We ran r2SCAN+rVV10 on orthorhombic Tl₂VO₄(AsO₄) (Amm2, No. 38) (element: Li) and found that its calculated band gap once filled with Li is 0.00 eV.
We ran r2SCAN+U on Ni2TiSi2O8 (P21) (element: Li) and found that its calculated band gap once filled with Li is 1.86 eV.
When Fe2Si2O7 (C2/m) (element: Li) is calculated with r2SCAN+U, the calculated band gap once filled with Li is 2.40 eV.
We ran DFT-r2SCAN on Mn4AlSb4 (I4/m) (element: Li) and found that its calculated band gap once filled with Li is 0.00 eV.